Calculated properties

Formula  Space group  Case  Method  Result
rhombohedral barium titanium oxide  R3m  phosphorus at an interstitial site (P_i)  DD-RSH-CAM  distance from the P atom to its nearest neighbour, O (charge +5) 1.50 Å; distance from the P atom to its nearest neighbour, O (charge +3) 1.53 Å; distance from the P atom to its nearest neighbour, O (charge +2) 1.55 Å; distance from the P atom to its nearest neighbour, O (charge -1) 1.60 Å
zircon (ZrSiO4)  -  phosphorus incorporated on the oxygen sublattice (PO)  DD-RSH-CAM  distance from the P atom to its nearest neighbour, O (charge +7) 1.49 Å; displacement of the P atom from the lattice site (charge +7) 1.67 Å; distance from the P atom to its nearest neighbour, O (charge +5) 1.53 Å; displacement of the P atom from the lattice site (charge +5) 1.57 Å; distance from the P atom to its nearest neighbour, O (charge +3) 1.64 Å; displacement of the P atom from the lattice site (charge +3) 1.28 Å